We ran r²SCAN on Ti3C (P-3m1) and found that its calculated band gap is 0.00 eV.
When Ca2MgN2 (Cmc21) is calculated with r²SCAN, the formation energy is -0.91 eV per atom.
When Ti4VN5 (P6_3/mmc, hexagonal) is calculated with r²SCAN, the formation energy is -1.77 eV per atom.
We ran r²SCAN+U+rVV10 on Cr4O5F2 (C2/c, monoclinic) and found that its formation energy is -2.38 eV per atom.
We ran r²SCAN on Bi12SiO20 (I23) and found that its calculated least direct gap is 3.20 eV.
We ran r²SCAN on Fe14AlSi (P4/mmm, tetragonal) and found that its shear modulus is 69 GPa and its Young's modulus is 182 GPa.
We ran r²SCAN on a LiLuTe2(0001) slab (P-3m1, trigonal) and found that its ionization potential is 3.62 eV.
When PbMg2O4 (P4_122, tetragonal) is calculated with r²SCAN, the net magnetic moment is 0.00 μB per atom.
When a Ge dopant on an As site in As3S4Cl (Pmn2_1, orthorhombic) is calculated with the study of a defect (r²SCAN+rVV10, against HSE06's band edges), the dopant's formation energy in mid-gap is 1.08 eV.
When Li2Zr5N7 (I4/mmm, tetragonal) is calculated with PBEsol, the bulk modulus is 221 GPa.
When a PbMgTeO6(110) slab (P4_2nm, tetragonal) (on: anion) is calculated with r²SCAN, the adsorption energy of H on an anion is -2.74 eV.
We ran r²SCAN+rVV10 on Cs7Rb2Ag3As2I6 (R-3m, rhombohedral) and found that its density is 4.79 g/cm³, its energy above competing phases is 22 meV/atom and its cohesive energy is 2.80 eV/atom.